DFT results

According to r²SCAN+rVV10, cation-deficient wurtzite Zn₀.₆₇Mg₀.₃₃O with 4.17% of cation sites vacant to compensate Ga on 8.33% of cation sites (stress-free, one quasi-random Zn26Mg16Ga4O48 cell) (remark: not checked against measurements) has a lattice parameter a of 3.244 Å and a lattice constant c of 5.089 Å.